Calculated properties

formula  system  method  remark  result
B substituting for Si at the coincidence interface of tetragonal MoSi₂(110) with β-Si₃N₄(0001)  one solute atom per 0.53 nm², matched at 3:1 surface cells, rotated by 29.9°, Si3N4 strained by 3.1% and 2.8%  GGA-PBEsol  the same calculation in r2SCAN missed its lab check; an idealized interface, with no sites tried inside the Si3N4; the fracture surfaces are metastable; holds only for this coverage, as the guest rebuilds the face; includes a transfer of charge that parted faces wouldn't have  change in ideal work of separation per segregant atom, Rice-Wang thermodynamic model, segregant on the Si₃N₄ fracture surface (negative if embrittling) -0.68 eV
S segregated to the coincidence interface between Ru(0001) and O-terminated alpha-quartz SiO₂(0001)  one solute atom per 0.82 nm², matched at 13:4 surface cells, rotated by 13.9°, SiO2 strained by -0.9% and -0.9%  GGA-PBEsol  the same calculation in r2SCAN missed its lab check; an idealized interface, with no sites tried inside the SiO2; the fracture surfaces are metastable; the bare oxygen-rich face may have a lower form  effect of solute on work of separation, per solute atom, Rice-Wang (positive = cohesion-enhancing, negative = embrittling), Ru-side fracture surface carrying the solute -2.05 eV
Si at the Σ5 (001) twist boundary in face-centred cubic Al  one solute atom per 0.80 nm²  GGA-PBEsol  only its sign in r2SCAN was checked against measurements  Rice-Wang change in cleavage work per impurity atom (negative when embrittling), impurity at its minimum-energy site on either cleaved surface 0.11 eV
S at the Σ11 (113)[11̄0] symmetric tilt grain boundary of fcc Ag  one solute atom per 0.70 nm²  RPBE  only its sign in r2SCAN was checked against measurements  Rice-Wang change in work of separation per solute atom, solute left in its as-cleaved position (negative if embrittling) -0.82 eV
Au at the Σ17 (530)[001] symmetric tilt grain boundary in bcc Mo  one solute atom per 0.87 nm²  GGA-PBEsol  only its sign in r2SCAN was checked against measurements  Rice-Wang change in cleavage work per impurity atom (negative when embrittling), impurity at its minimum-energy site on either cleaved surface -1.37 eV
interstitial N at the (114)[11̄0] symmetric tilt grain boundary in C11b WSi₂  one solute atom per 0.82 nm²  GGA-PBEsol  not checked against measurements  Rice-Wang change in work of separation per solute atom, solute left in its as-cleaved position (negative if embrittling) -1.64 eV
S substituting for Mo at the coincidence interface of tetragonal MoSi2(110) with O-terminated α-quartz SiO2(0001)  one solute atom per 1.59 nm², matched at 9:7 surface cells, rotated by 19°, SiO2 strained by 4.4% and 4%  RPBE  the same calculation in r2SCAN missed its lab check; an idealized interface, with no sites tried inside the SiO2; the partner has distorted; the conductor would break within itself first; the fracture surfaces are metastable; the bare oxygen-rich face may have a lower form  change in ideal work of separation per segregant atom, Rice-Wang thermodynamic model, segregant on the MoSi₂ fracture surface (negative if embrittling) -0.95 eV
As substituting for Si at the coincidence interface of B20 CoSi(001) with N-terminated TiN(111)  one solute atom per 1.15 nm², matched at 6:15 surface cells, rotated by 0°, TiN strained by 1.5% and -2.4%  GGA-PBEsol  the same calculation in r2SCAN missed its lab check; an idealized interface, with no sites tried inside the TiN; the interface was relaxed in a higher electronic state  change in ideal work of separation per segregant atom, Rice-Wang thermodynamic model, segregant on the CoSi fracture surface (negative if embrittling) -0.93 eV
Ge at the Σ11 (113)[1-10] symmetric tilt grain boundary in fcc Cu  one solute atom per 0.85 nm²  GGA-PBEsol  only its sign in r2SCAN was checked against measurements  Rice-Wang change in cleavage work per impurity atom (negative when embrittling), impurity at its minimum-energy site on either cleaved surface -0.73 eV
P at the coincidence-site interface formed by Ir(111) and wurtzite-type AlN(0001̄) with N termination  one solute atom per 0.77 nm², matched at 4:3 surface cells, rotated by 30°, AlN strained by 1% and 1%  r²SCAN  this method missed its lab check; an idealized interface, with no sites tried inside the AlN; the fracture surfaces are metastable; includes a transfer of charge that parted faces wouldn't have  change in ideal work of separation per segregant atom, Rice-Wang thermodynamic model, segregant on the AlN fracture surface (negative if embrittling) -1.38 eV; solute effect on work of separation, ΔW_sep per unit area, solute on the AlN cleavage surface -0.29 J/m^2
Cu substituting for Al at the coincidence interface of NiAl(110) with Ta-terminated WC-type TaN(0001)  one solute atom per 1.51 nm², matched at 13:20 surface cells, rotated by 16.1°, TaN strained by 1.5% and -0.6%  RPBE  the same calculation in r2SCAN missed its lab check; an idealized interface, with no sites tried inside the TaN; the conductor would break within itself first  change in ideal work of separation per segregant atom, Rice-Wang thermodynamic model, segregant on the TaN fracture surface (negative if embrittling) 1.26 eV
Cu substituting for Ta at the (11-21) twin boundary in WC-type TaN  one solute atom per 0.66 nm²  r²SCAN  not checked against measurements; the host has moments that may be an artifact  Rice-Wang change in cleavage work per impurity atom (negative when embrittling), impurity at its minimum-energy site on either cleaved surface -3.14 eV; change in work of separation per unit area (solute at its most stable site on either fracture surface) -0.76 J/m^2; free-surface segregation energy ΔE_seg^FS in TaN, relative to the solute on a substitutional bulk site, for the most stable site on either fracture surface (negative = segregation favored) -4.65 eV
Mn-for-Al substitution at the CSL interface of NiAl(110) and 3C-SiC(111) (Si-terminated)  one solute atom per 1.16 nm², matched at 10:14 surface cells, rotated by 10.9°, SiC strained by 1.4% and -0.6%  RPBE  the same calculation in r2SCAN missed its lab check; an idealized interface, with no sites tried inside the SiC  change in ideal work of separation per segregant atom, Rice-Wang thermodynamic model, segregant on the NiAl fracture surface (negative if embrittling) 0.14 eV
Br at the coincidence boundary between Mo (001) and TiN (001)  one solute atom per 0.79 nm², matched at 8:9 surface cells, rotated by 45°, TiN strained by -0.7% and -0.7%  GGA-PBEsol  the same calculation in r2SCAN missed its lab check; an idealized interface, with no sites tried inside the TiN  change in ideal work of separation per segregant atom, Rice-Wang thermodynamic model, segregant on the TiN fracture surface (negative if embrittling) -2.46 eV
Co at the coincidence-site interface formed by Mo(110) and wurtzite-type AlN(0001̄) with N termination  one solute atom per 0.84 nm², matched at 6:5 surface cells, rotated by 19.5°, AlN strained by 1.4% and -0.6%  r²SCAN  this method missed its lab check; an idealized interface, with no sites tried inside the AlN; includes a transfer of charge that parted faces wouldn't have  change in ideal work of separation per segregant atom, Rice-Wang thermodynamic model, segregant on the AlN fracture surface (negative if embrittling) -1.24 eV; solute effect on work of separation, ΔW_sep per unit area, solute on the AlN cleavage surface -0.24 J/m^2
Mn substituting for Mo at the coincidence interface of tetragonal MoSi₂(110) with N-terminated TiN(111)  one solute atom per 0.71 nm², matched at 4:9 surface cells, rotated by 0.1°, TiN strained by 0.9% and 0.6%  RPBE  the same calculation in r2SCAN missed its lab check; an idealized interface, with no sites tried inside the TiN; a lower, rearranged form isn't counted; the host has moments that may be an artifact; the fracture surfaces are metastable  change in ideal work of separation per segregant atom, Rice-Wang thermodynamic model, segregant on the MoSi₂ fracture surface (negative if embrittling) -0.54 eV
silver at the coincidence-lattice interface of rhodium (111) with the tantalum-terminated (0001) face of WC-type TaN  one solute atom per 1.00 nm², matched at 16:13 surface cells, rotated by 13.9°, TaN strained by 1.5% and 1.5%  GGA-PBEsol  the same calculation in r2SCAN missed its lab check; an idealized interface, with no sites tried inside the TaN; the conductor would break within itself first  change in ideal work of separation per segregant atom, Rice-Wang thermodynamic model, segregant on the TaN fracture surface (negative if embrittling) -1.12 eV
substitutional S on Al sites at the RuAl(110)/TiN(111) interface (N-terminated TiN)  one solute atom per 1.64 nm², matched at 13:21 surface cells, rotated by 11.3°, TiN strained by 1.7% and -1.2%  r²SCAN  this method missed its lab check; an idealized interface, with no sites tried inside the TiN; the host has moments that may be an artifact; may not be fully relaxed  change in ideal work of separation per segregant atom, Rice-Wang thermodynamic model, segregant on the TiN fracture surface (negative if embrittling) 2.28 eV; solute effect on work of separation, ΔW_sep per unit area, solute on the TiN cleavage surface 0.22 J/m^2
Ar at the coincidence interface of Cu(111) with Ta-terminated trigonal Ta2N(0001)  one solute atom per 0.72 nm², matched at 13:9 surface cells, rotated by 13.9°, Ta2N strained by -1.2% and -1.2%  RPBE  the same calculation in r2SCAN missed its lab check; an idealized interface, with no sites tried inside the Ta2N; the conductor would break within itself first  change in ideal work of separation per segregant atom, Rice-Wang thermodynamic model, segregant on the Ta₂N fracture surface (negative if embrittling) -5.25 eV
S at the coincidence interface of Mo(110) with Ta-terminated WC-type TaN(0001)  one solute atom per 1.05 nm², matched at 15:14 surface cells, rotated by 0.4°, TaN strained by 1.4% and -0.7%  r²SCAN  this method missed its lab check; an idealized interface, with no sites tried inside the TaN; the host has moments that may be an artifact  effect of solute on work of separation, per solute atom, Rice-Wang (positive = cohesion-enhancing, negative = embrittling), Mo-side fracture surface carrying the solute -3.89 eV; W_sep(segregated) − W_sep(clean), solute on the Mo free surface -0.59 J/m^2
Cu at the coherent Rh(111)/Ru(0001) interface  one solute atom per 0.75 nm², matched at 1:1 surface cells, rotated by 0°, Ru strained by -0.6% and -0.6%  GGA-PBEsol  the same calculation in r2SCAN missed its lab check; an idealized interface, with no sites tried inside the Ru; the conductor would break within itself first  effect of solute on work of separation, per solute atom, Rice-Wang (positive = cohesion-enhancing, negative = embrittling), Ru-side fracture surface carrying the solute 0.18 eV
Ag at the coincidence interface of Ru(0001) with β-Si3N4(0001)  one solute atom per 1.58 nm², matched at 25:3 surface cells, rotated by 30°, Si3N4 strained by 2.6% and 2.6%  GGA-PBEsol  the same calculation in r2SCAN missed its lab check; an idealized interface, with no sites tried inside the Si3N4; the fracture surfaces are metastable; includes a transfer of charge that parted faces wouldn't have  change in ideal work of separation per segregant atom, Rice-Wang thermodynamic model, segregant on the Si₃N₄ fracture surface (negative if embrittling) 0.25 eV
Ru at the coincidence interface of Cu(111) with Ta-terminated rock-salt TaN(111)  one solute atom per 0.72 nm², matched at 13:9 surface cells, rotated by 13.9°, TaN strained by -2.3% and -2.3%  GGA-PBEsol  the same calculation in r2SCAN missed its lab check; an idealized interface, with no sites tried inside the TaN; the partner has distorted; the conductor would break within itself first  change in ideal work of separation per segregant atom, Rice-Wang thermodynamic model, segregant on the TaN fracture surface (negative if embrittling) -0.11 eV
Zr at the Mo/β-Si₃N₄ coincidence phase boundary, (110) plane of Mo against (0001) plane of β-Si₃N₄  one solute atom per 1.05 nm², matched at 15:2 surface cells, rotated by 19.5°, Si3N4 strained by 3.6% and 1.5%  r²SCAN  this method missed its lab check; an idealized interface, with no sites tried inside the Si3N4; the fracture surfaces are metastable  effect of solute on work of separation, per solute atom, Rice-Wang (positive = cohesion-enhancing, negative = embrittling), Mo-side fracture surface carrying the solute 0.53 eV; W_sep(segregated) − W_sep(clean), solute on the Mo free surface 0.08 J/m^2